Cd5TeS4 [I-4m2]; r²SCAN+rVV10; electrons per atom (filled shells, S 3p) 5.2; band centre from the valence band top (filled shells, S 3p) -2.63 eV
Cl₆Cs₂Cu₂Hg [No. 12]; r²SCAN+rVV10; theoretical least direct gap 0.26 eV; theoretical band gap with spin-orbit coupling 0.25 eV
BiCa₂PRb₂ [No. 99]; r²SCAN+rVV10; theoretical band gap 1.55 eV
Ag₂PPd₆ [No. 225]; r2SCAN; shear modulus 27.5 GPa; Young's modulus 77.7 GPa; Poisson ratio 0.41; density 10.2 g/cm³; hydrostatic bulk modulus 149 GPa; universal anisotropy index 0.20